DFT results

(112̄0)-oriented AlCuNiZr surface [#187], 6.2 Å slab by optPBE-vdW -> E_vac − EF 4.5 eV
(112̄0)-oriented NbZnF₆ surface [#148], 10.5 Å slab by PBEsol -> E_vac − EF 4.0 eV
chromium monogermanide, slab model of the (101̄0) surface, film thickness ~12 Å by r2SCAN -> E_vac − EF 4.6 eV
(1 0 1)-oriented InRh₂Ta₂ surface [#139], 9.3 Å slab by r2SCAN+SOC -> E_vac − EF 4.2 eV
CuRhSr₂O₆, slab model of the (100) surface, ~10 Å thick, outermost O replaced by S by r2SCAN (remark: doubtful) -> E_vac − EF 5.9 eV
Sc3Ru2NiSn3, (10-10) film, about 13 Å thick (on the ordered crystal's own axes) by HISS+SOC -> E_vac − EF 4.0 eV
(101̄0)-oriented In₈Co surface [#189], 6.7 Å slab by r2SCAN -> E_vac − EF 4.4 eV
(1 0 0)-oriented ZrMg surface [#129], 9.2 Å slab by r2SCAN -> E_vac − EF 3.4 eV